* gaseous SiMe3(CF3), name: trimethyl(trifluoromethyl)silane: binary-encounter-Bethe (BEB) theory on G0W0 levels//ωB97X-D3(BJ) (remark: this method missed its lab check) peak total electron-impact ionization cross section 17.0 Å²
* decomposition of adsorbed HCN to adsorbed CH and adsorbed N on silicon-terminated NbSi2(10-12) with 3.9 preadsorbed silicon atoms per square nanometer, slab area 1.53 × 10⁻¹⁴ cm² per cell: rev-vdW-DF2 (remark: the search may have missed a lower arrangement of the layer) C-N distance in the transition state (breaking bond) 2.24 Å, magnitude of the transition state's imaginary frequency (rigid slab) 323 cm-1, net Bader charge on the adsorbate in the transition state -3.17 e, zero-point correction to the forward barrier -0.08 eV
* hexafluoroacetylacetone (enol) adsorbed on bare GaAs(110), coverage 0.74 per nm², intact: RPBE-D3//r2SCAN+rVV10 (remark: the same calculation in r2SCAN+rVV10 missed its lab check) adsorption energy (negative if bound) -0.41 eV
* Ti5Si3 (pentatitanium trisilicide) in P6_3/mcm, #193, V_Ti–C complex, lowest in energy of the symmetry-distinct Ti sites, C–Ti coordination number 5: r2SCAN (remark: not checked against measurements; includes the vacancy's move to another kind of site; a site further from the vacancy may bind it more) binding energy of interstitial C to the vacancy (positive if they attract, without zero-point energy) -1.48 eV, binding energy of interstitial C to the vacancy (positive if they attract, with zero-point energy) -1.48 eV
* free-standing (111)-cut slab of CaF₂-type CeO2 (Fm-3m) containing 5 cation planes, εxx = εyy = +2%, clean slab: r2SCAN+rVV10 (remark: not checked against measurements) spacing between cation layers 1 and 2 (counted from the surface, mean of both faces) 3.042 Å, spacing between cation layers 2 and 3 (counted from the surface, mean of both faces) 3.067 Å
* formation of Al(N(CH3)2)* and F* from Al(N(CH3)2)F* on the Al-terminated (10-11) facet of Ni2Al3: rev-vdW-DF2 (remark: this method puts whole depositions too far uphill) reaction energy (each species adsorbed separately) 0.09 eV
* single In adatom on a freestanding 1T-SnSe2 monolayer: HSE06 (remark: such sites, shapes and spins missed their lab check) height of the In atom above the sheet's outer atomic plane (charge +1) 2.17 Å, Bader charge of the In atom (charge +1) 0.71 e
* β-Si3N4(0001) with 6.0 NH2 and 6.0 NH per nm², band of the bend of NH bonded to Mo and N (mixed with the motion of the slab's own bonds; the lower in wavenumber of 2 such; 2 modes per cell) at the reacting site after the step N-MoF5* + N2H4 → N-MoF4(NHNH2)* + HF (earlier: MoF6 binds at N-H and loses F as HF; one surface proton had also moved), 1.5 nm² cell: PBEsol (remark: such values missed their lab check in r2SCAN+rVV10; the product may have lower forms; less sure, as it couples to atoms that were held) harmonic wavenumber (intensity-weighted mean) 673 cm-1
* IrAl3 in P63/mmc, (01-12) surface, Na3As-type structure, 16.0 Å slab, relaxed in the 1×1 cell, cut between atomic planes 0.89 Å apart, with Ir and Al outermost on both sides, for the Ir atom 0.14 Å below the outermost atom: r2SCAN outward displacement from the bulk site -0.30 Å, lateral displacement from the bulk site 0.10 Å, Bader charge -4.16 e, shortest Ir-Al distance 2.426 Å
* hydroxylated monoclinic HfO2(001), with 7.6 bridging OH per nm², reaction O-H* + Zr(NMe2)4 → O-Zr(NMe2)3* + HNMe2 (first ligand exchange), 1.06 nm² cell: r2SCAN+rVV10 (remark: not checked against measurements) reaction energy (from the separated reactants to the separated products) -2.38 eV, reaction energy (from the separated reactants to the separated products, at the best site found) -2.87 eV, reaction energy (from the separated reactants to the adsorbed products, before desorption) -2.97 eV, desorption energy of the gaseous product 0.59 eV
* alpha-PdCl2(110), reaction Pd(NMe2)* + Cl* → Pd vacancy + PdCl(NMe2)(g) at a top Pd atom (originally bonded to 4 Cl), periodic surface cell, 1.55 nm² in area: HSE06-D3(BJ)//r2SCAN+rVV10 (remark: not checked against measurements; another spin state is close in energy) desorption energy of the etch product 5.59 eV
* the aqueous cleavage of the B-O bond of B(OH)F-OSi(OH)3 (a cluster model of borosilicate glass) by HF with H3O⁺, 3 further explicit waters, etchant at 1 mol/L, its parts already together, associative path: ωB97M-V/C-PCM//B3LYP-D4 (remark: this method missed its lab check; rough, as its top isn't a saddle) log10 of the Eyring rate per bond in s⁻¹ (25 °C, 1 mol/L of preassociated etchant) 4.9
* chlorine-passivated germanium (001) surface with 2×1 periodicity, reaction PH3(g) + Cl* → PH2* + HCl(g) (exchange with a surface group; the two bonds swap partners) at a surface Ge atom, slab model with a 2.56 nm² lateral cell: ωB97M-V//r2SCAN+rVV10 (remark: not checked against measurements) activation barrier (from the adsorbed state) 0.68 eV, transition-state energy (relative to the separated reactants) 0.48 eV, reverse barrier (from the adsorbed products) 0.51 eV, overall barrier (largest rise from any state to a later one, desorption included) 0.68 eV
* reaction dmap* → CH3N(CH3)CH2C(CH3)O* + H* on Al/Ni-terminated NiAl(110) precovered with 6.4 O per nm², 0.94 nm² cell, dmap: 1-dimethylamino-2-propoxide: r2SCAN+rVV10//rev-vdW-DF2 (remark: the same calculation in rev-vdW-DF2 missed its lab check on clean surfaces' barriers; the surface itself rearranges; the layer rearranges into a higher form than its reference, and a lower one may exist; the barrier may be too high, as the path starts above the reactants' lowest state; the search may have missed a lower arrangement of the layer) reverse activation barrier from the separately adsorbed products 0.83 eV
* amorphous WO3, reaction W-O + H2O → W-OH + H-O of one molecule with one W-O bond, at one 1.94 Å bond picked as typical, with the attacked W bonded to 6 O, and the leaving O to 2 W at an angle of 121° to the bond: rev-vdW-DF2 on r2SCAN+rVV10 geometries (remark: barely checked against measurements; a learned potential made the glass; its cells are open ones, with large voids; probably about 0.2 eV too low, to judge by coupled cluster on molecules; the search is unsure in glasses with a metal; the highest of 2 saddles; a higher saddle may lie on the way) transition-state energy (relative to the free gas and the empty glass) 0.54 eV
* unsupported (011) nanosheet comprising 8 cationic layers of m-Hf0.5Zr0.5O2 (P21/c), Hf and Zr on alternating planes, each surface covered with 1 HF per 38 Å² cell: PBEsol on r2SCAN+rVV10 geometries (remark: not checked against measurements) surface energy (mean of both faces, relative to the crystal and free HF at 0 K) 0.42 J/m², energy relative to the bulk monoclinic (P21/c) phase and free HF at 0 K 122.3 meV per cation, energy change from the bare film (per HF taken up, negative if favorable) -2.679 eV
* a-In-Zn-O (cation ratio In:Zn = 1:2), Zn atom (with a share of the trapped electrons; neighbours O at 1.90, 1.94 and 1.99 Å; nearest metal In at 2.54 Å; 2.31 Å from the defect) at interstitial H (charge -1; as a hydroxyl; nearest metals Zn at 2.3 Å, Zn at 2.5 Å, In at 2.6 Å, In at 2.6 Å and In at 2.8 Å): r2SCAN (remark: not checked against measurements; a learned potential made the glass; it may ionize in a larger cell; metals trap two of the electrons, and in HSE06 such forms are almost never as stable as charge +1; includes a lasting rearrangement of the glass; without the cell's charged background, about 0.2 eV higher per unit of positive charge; with the core hole its sign may differ) initial-state Zn 1s binding-energy shift (relative to its element's mean in the defect-free film) 0.34 eV, initial-state Zn 1s binding-energy shift (relative to the same atom without the defect) 0.66 eV
* monoclinic ZrO2 in P21/c, Ni on Zr's site, charge -1, spin 1/2, about C1 symmetry, nucleus: O with 1 Ni at 1.87 Å and 2 Zr at 2.06 to 2.14 Å, 1.87 Å from the atom with the most spin: r2SCAN on HSE06 geometries (remark: in a test radical the isotropic part was over 25% off the all-electron value) isotropic ¹⁷O hyperfine coupling a -3.31 MHz, axial ¹⁷O hyperfine coupling b (A∥ = a + 2b) 4.58 MHz
* Si(111) (top Si atoms each bonded to one OH) after replacing 0.9 OH/nm² with F, periodic surface cell, 1.15 nm² in area: HSE06//r2SCAN+rVV10 (remark: r2SCAN+rVV10 missed its lab check on level shifts) highest occupied level of the slab's upper half (relative to vacuum) -4.92 eV, lowest unoccupied level of the slab's upper half (relative to vacuum) -3.38 eV
* clean W(110) dosed with 14.2 F atoms per nm², one impact of a neutral 25 eV Ar atom, θ = 0°, impact point 0.1 Å from the topmost atom, F, trajectory 0.08 Å from F sitting 1.6 Å above the top and 1.37 Å from top-level W, T = 0 K, depth measured downward from the host's top atom, negative above it: r2SCAN molecular dynamics (remark: one trajectory, not a mean) kinetic energy of the projectile (at 79.3 fs) 1.13 eV, kinetic energy of the projectile (at 106.2 fs) 1.34 eV, kinetic energy of the projectile (at 132.3 fs) 1.37 eV, kinetic energy of the projectile (at 158.2 fs) 1.40 eV
* pristine Mo(110) slab, band of the antisymmetric Mo-O stretch of O bonded to three Mo (the higher in wavenumber of 2 such; one mode per cell) at the reacting site after the step OMe* → O* + CH3* (earlier: OMe is adsorbed alone), computational cell 1.1 nm² in area: r2SCAN+rVV10 (remark: not checked against measurements; the product may have lower forms) infrared intensity (per cell, field normal to the surface) 0.0 km/mol
* rutile germanium oxide, Ga–Ga complex (Ga_{Ge}–Ga_{Ge}), charge 0, spin 1, about Cs symmetry, nucleus: O with 1 Ge at 1.93 Å and 2 Ga at 2.04 to 2.06 Å, with the most spin: HSE06 isotropic ¹⁷O hyperfine coupling a -26.8 MHz, axial ¹⁷O hyperfine coupling b (A∥ = a + 2b) -64.9 MHz, quadrupole coupling eQVzz/h of ¹⁷O -12.6 MHz, field-gradient asymmetry η 0.27, net spin on the atom (in its Voronoi cell) 0.858 electrons, net s spin on the atom (in its PAW sphere) 0.013 electrons
* pristine (111) facet of Ag, ordered monolayer of the sulfonic acid C10H5F17O3S (R-SO3H → RSO3* + ½ H2, R = 1H,1H,2H,2H-perfluorodecyl), packing density 3.47 molecules/nm², 1 per supercell: BEEF-vdW on rev-vdW-DF2 geometries (remark: not checked against measurements) reaction energy per molecule (from the uncoated surface and the gas, negative if favourable) -1.51 eV, work function of the uncoated surface 4.68 eV
* Ge-doped BAs (F-43m, 5.7×10²⁰ cm⁻³, 1.56% of As sites substituted), without spin-orbit coupling, periodic arrangement of neutral dopant atoms, undoped bulk r2SCAN cell dimensions: TASK on r2SCAN geometries (remark: not checked against measurements) Fermi level below the valence band edge (undoped host with as many holes in jellium) 0.285 eV